Computed values

Compound & Symmetry & Case & Functional & Remark & Specific surface energy [J/m²] & lab value \\
\hline
CuPt-ordered In$_{0.5}$Al$_{0.5}$P(11$\bar{2}$0) surface & - & 4.0 Å slab & PBEsol+D3(BJ) & - & 0.92 & - \\
ordered Ga$_{0.5}$Al$_{0.5}$N(11$\bar{2}$0) surface & R3m & 4.7 Å slab & PBE & doubtful: it includes the strain energy of another functional's geometry & 2.10 & - \\
AgCu2Al3 & C2 & (100) surface, 4.5 Å film & PET-OMat-S (machine-learned potential) & - & 0.65 & - \\
AlYN$_{2}$(11$\bar{2}$0) surface & R$\bar{3}$m & 6.4 Å slab & PBEsol & - & 1.76 & - \\
AlGaO$_{3}$(11$\bar{2}$0) surface & R$\bar{3}$ & 7.4 Å slab & PBEsol & doubtful: it includes the strain energy of another functional's geometry & 1.94 & - \\
CdPbSeTe(11$\bar{2}$0) surface & R3m & 6.5 Å slab & PBE & - & 0.17 & - \\
GaTlTe$_{2}$(101) surface & I4/mcm & 5.3 Å slab & LAK & doubtful: it includes the strain energy of another functional's geometry & 0.13 & - \\
AlSc$_{2}$N$_{3}$(001) surface & Cmcm & 4.3 Å slab & LAK & doubtful: it includes the strain energy of another functional's geometry & 0.99 & - \\
cubic GeTe(100) surface & - & 12.0 Å slab & r2SCAN & doubtful: it includes the strain energy of another functional's geometry & 0.12 & - \\
CuAl3 & R-3m & (010) surface, 8.4 Å film & PBE & doubtful: it includes the strain energy of another functional's geometry & 0.98 & - \\
Al$_{2}$Cu$_{3}$(001) surface & C2/m & 15.5 Å slab & r2SCAN & doubtful: it includes the strain energy of another functional's geometry & 1.57 & - \\
CoRhFe$_{2}$(110) surface & Fm$\bar{3}$m & 6.1 Å slab & MACE-MPA-0 (machine-learned potential) & - & 2.04 & - \\
quartz-type GeO$_{2}$(0001) surface & - & 7.6 Å slab & LDA & doubtful: it includes the strain energy of another functional's geometry & 0.91 & - \\
wurtzite GaAs(10$\bar{1}$0) surface & P6$_{3}$mc & 6.9 Å slab & SevenNet-l3i5 (machine-learned potential) & - & 0.48 & GaAs (F-43m): surface energy 0.87 J/m² ((110) face, fracture energy, fracture experiments) \\
B2NP & R3m & (11-20) surface, 5.8 Å film & PBE & - & -0.13 & - \\
Ta2VC3 & C2/c & (010) surface, 13.9 Å film & r2SCAN+rVV10 & doubtful: it includes the strain energy of another functional's geometry & 3.56 & - \\
In$_{2}$B(001) surface & Pnnm & 5.7 Å slab & PET-OMat-S (machine-learned potential) & - & 0.63 & - \\
BaGeO$_{3}$(001) surface & P2$_{1}$2$_{1}$2$_{1}$ & 19.3 Å slab & PBEsol & - & 0.38 & - \\
NaC(110) surface & I4$_{1}$/acd & 7.1 Å slab & CHGNet 0.3.0 (machine-learned potential) & - & 0.34 & - \\
Na2MgCl4 & Pbam & (100) surface, 17.2 Å film & PBEsol & - & 0.34 & - \\
BAlN$_{2}$(100) surface & Pmn2$_{1}$ & 12.7 Å slab & PBEsol & - & 0.89 & - \\
CuPt-ordered GaP$_{0.5}$As$_{0.5}$(11$\bar{2}$0) surface & R3m & 5.9 Å slab & PBEsol & - & 0.81 & - \\
ferroelectric LiTaO3 & R3c & (11-20) surface, 10.4 Å film & PET-OMAD-S (machine-learned potential) & - & 1.33 & - \\
Mn(110) surface & Fm$\bar{3}$m & 16.1 Å slab & PBEsol & doubtful: it includes the strain energy of another functional's geometry & 3.43 & - \\